Simulation summary

At the r²SCAN level, a regular Si-N bond in the near-interface region between nitrided SiO$_{2}$ and the polar faces of 4H-SiC (0.3 Å into the amorphous SiO2 from interface 1, the Si face, (0001), of 4H-SiC against nitrided SiO2, total charge 0, reaction: Si-N + NH3 → Si-NH2 + H-N) (remark: one path at one site in one model; not checked against measurements) shows an energy of the initial state relative to the neutral site alone and NH3 in the gas of 0.11 eV and an energy of the final state relative to the neutral site alone and NH3 in the gas of 2.31 eV.